When HfNi$_{2}$Si$_{2}$ (#139) is calculated with AM05, the cell volume per atom is 13.2 A^3/atom.
When HfSnO4 (C2/m) is calculated with PET-OMat-S (machine-learned potential), the cell volume per atom is 14.2 A^3/atom.